Computed values

* La2Cs2SSe3 in #156, +0.75% biaxial strain parallel to (0001): r2SCAN meta-GGA lattice constant a 4.476 Å, lattice constant c 16.51 Å, density 4.710 g/cm³, mean distance to the nearest neighbour 3.167 Å, shortest distance from La to its first shell of neighbours 2.958 Å, longest distance from La to its first shell of neighbours 3.050 Å